First-principles data

[r2SCAN meta-GGA] Cr3CN (space group Cmcm), O_N, 1 of 6 replaced: ΔE_sub = -1.21 eV